Simulation summary

compound  space group  functional  elastic modulus C44 [GPa]
CoPd2Si6  I4/mmm  PET-OMat-S (machine-learned potential)  26.70